Q: What does SCAN+rVV10 give for the Ba-Y-Li-Ag compound BaYLiAg (I4/mmm, no. 139)?
A: The average volume per atom is 28.9 A^3/atom.

Q: What does PBEsol give for SrBiS2Cl (C2/m, no. 12)?
A: The softest optical mode frequency at q = 0 (negative if unstable) is 17.77 cm-1, the one-third of the trace of the high-frequency dielectric tensor is 5.736 and the long-wavelength refractive index n_∞ averaged over polarisation directions is 2.395.

Task: estimate the PBEsol result for the Sr-Al-Pt-Pb compound SrAl2PtPb (I4mm, no. 107) (remark: without LO-TO splitting).
Answer: highest Γ-point phonon frequency 308 cm-1

Task: estimate the MEAM (force field) result for D03 triiron aluminide (+1.2% biaxial strain in the (111) plane) (remark: without LO-TO splitting).
Answer: highest Γ-point phonon frequency 345 cm-1

Task: estimate the PBEsol result for the Au-Sn-In compound AuSnIn2 (Pm, no. 6) (remark: without LO-TO splitting).
Answer: highest Γ-point phonon frequency 128 cm-1

Task: estimate the BEEF-vdW result for Zn2TiGeO6 (R3, no. 146).
Answer: bulk modulus B_0 171 GPa

As measured, In0.5Al0.5N (alloy, wurtzite, P63mc) has an optical gap of 2.56 eV (film, sputtered on sapphire, degenerate n-type 10^20-10^21 cm-3, Burstein-Moss shifted).
Q: What does GW (G0W0@PBE) give for ordered In0.5Al0.5N (R3m, no. 160)?
A: The calculated E_g is 1.73 eV.

Task: estimate the OFR2 result for the Hf-Rh-Al compound Hf2RhAl3 (R-3m, no. 166).
Answer: average volume per atom 16.4 A^3/atom

Q: What does r2SCAN give for lead germanide (PbGe3) (R3m, no. 160)?
A: The density of states N(E) averaged over approximately E_F ± 0.2 eV is 0.106 states/eV per atom.

Task: estimate the MACE-MPA-0 (machine-learned potential) result for titanium carbide (Ti4C5) (I4/m, no. 87).
Answer: formation energy -0.12 eV/atom

Q: What does SevenNet-0 (machine-learned potential) give for PbRuTeO6 (P312, no. 149) (+2% biaxial strain in the (0001) plane, other dimensions held) (remark: without LO-TO splitting)?
A: The highest Γ-point phonon frequency is 548 cm-1.

Task: estimate the PBEsol result for titanium gallium nitride (Ti2GaN) (R3m, no. 160) (remark: without LO-TO splitting).
Answer: highest Γ-point phonon frequency 616 cm-1

Task: estimate the r2SCAN result for eta-trimanganese dinitride (-0.8% uniaxial strain along [001]).
Answer: average volume per atom 10.5 A^3/atom

Q: What does r2SCAN give for potassium vanadium chloride (KVCl6) (R-3, no. 148)?
A: The density ρ is 2.464 g cm⁻³, the mean nearest-neighbor separation is 2.401 Å, the lattice parameter a is 9.258 Å, the lattice parameter c is 8.247 Å and the mean K-site bond distance (CN = 12) is 3.484 Å.

Task: estimate the PET-OMat-S (machine-learned potential) result for B2AsSb (P-4m2, no. 115).
Answer: average volume per atom 16.1 A^3/atom

Task: estimate the r2SCAN result for titanium telluride (Ti5Te) (Cmmm, no. 65) (at 4 GPa) (remark: without LO-TO splitting).
Answer: highest Γ-point phonon frequency 290 cm-1

Task: estimate the r²SCAN+D3(BJ) result for SnGe5P6 (Cm, no. 8) (at 3 GPa).
Answer: softest optical mode frequency at q = 0 (negative if unstable) 68.43 cm-1

Q: What does HSE06 give for hafnium scandium boride (HfSc2B6) (P6/mmm, no. 191)?
A: The calculated E_g is 0.00 eV.

Q: What does PET-MAD-S 1.6 (machine-learned potential) give for the V-Ru-In compound V2Ru3In (P4/mmm, no. 123)?
A: The G_H is 72.90 GPa, the Hill Young's modulus E_H is 192.8 GPa, the C11 is 315.6 GPa, the C12 is 135.6 GPa, the C13 is 130.3 GPa and the C33 is 225.3 GPa.

Task: estimate the PBEsol+DMFT result for Nb4SiC2Sb (P-6m2, no. 187).
Answer: largest paramagnetic-state d-shell local moment at long times 0.100 μ_B, largest instantaneous d-shell magnetic moment 1.704 μ_B and effective mass enhancement 1.071

Task: estimate the revTPSS result for the Pd-Ni-In-Sn compound PdNiInSn (F-43m, no. 216) (remark: doubtful: it includes the strain energy of another functional's geometry).
Answer: formation energy -0.32 eV/atom

Q: What does PBEsol give for CrCu3Te3Se (R3m)?
A: The mixing energy relative to CrCu3Se4 and CrCu3Te4 in the P-43m structure is 0.196 meV/atom, the isotropic Poisson ratio (VRH) is 0.283, the speed of sound (longitudinal, polycrystalline) is 2.986 km s⁻¹, the polycrystalline transverse sound velocity is 1.642 km s⁻¹ and the Debye temperature derived from elastic moduli is 189.9 K.

Task: estimate the HSE06 result for strontium magnesium gallium germanide (SrMgGaGe2) (I-4m2, no. 119).
Answer: average volume per atom 22.5 A^3/atom

Q: What does rVV10 give for ordered ZrS1.25Te0.75 (P3m1, no. 156) (remark: without LO-TO splitting)?
A: The highest Γ-point phonon frequency is 311 cm-1.